Simulation summary

When monoclinic zinc molybdate is calculated with r²SCAN, the hole polaron level depth (ε<sub>pol</sub> − E<sub>VBM</sub>) is 1.48 eV and the E<sub>ST</sub> (hole) is 0.423 eV.